First-principles data

Calculations on Ru2ZrGe (Fm-3m) with r2SCAN meta-GGA yield a bulk elastic modulus of 223 GPa.

Calculations on CsSmS2 (P63/mmc) with r²SCAN+rVV10 yield a bulk elastic modulus of 46 GPa.

Calculations on Sc4GaPSe2 (P2/m) with r2SCAN meta-GGA yield a bulk elastic modulus of 83 GPa.

With r2SCAN meta-GGA, we obtain for Ta4Nb3Ru (P4/mmm) a bulk elastic modulus of 209 GPa.

Calculations on La2NiGeN (P21/m) with r2SCAN meta-GGA yield a bulk elastic modulus of 88 GPa.

With r2SCAN meta-GGA, we obtain for Rh7Sn (Fm-3m) a bulk elastic modulus of 252 GPa.

With r2SCAN meta-GGA, we obtain for K6Be4O(CO3)6 (R-3) a bulk elastic modulus of 31 GPa.

With r2SCAN meta-GGA, we obtain for NiPdPtAl (Pmmm) a bulk elastic modulus of 206 GPa.